DFT results

Crystal & Symmetry & Theory & Result \\
\hline
Fe2AlSi & Fm-3m & r2SCAN & logarithmic derivative of the magnetic moment with respect to volume 1.42; bulk modulus 240 GPa \\
YZnSi & P63/mmc & r2SCAN & ε$_{2}$^inter(0.5 eV) 37; ε$_{2}$^inter(0.75 eV) 20; ε$_{2}$^inter(1 eV) 11; ε$_{2}$^inter(1.25 eV) 9.1; ε$_{2}$^inter(1.5 eV) 14; ε$_{2}$^inter(2 eV) 19 \\
Sn$_{3}$WO$_{6}$ & C2/c, No. 15 & r²SCAN+rVV10 & conduction-band effective mass 1.60 m0 \\
Ta4Nb3Au2 & C2/m & r2SCAN & ε$_{2}$^inter(0.5 eV) 144; ε$_{2}$^inter(0.75 eV) 84; ε$_{2}$^inter(1 eV) 55; ε$_{2}$^inter(1.25 eV) 37; ε$_{2}$^inter(1.5 eV) 32; ε$_{2}$^inter(2 eV) 25 \\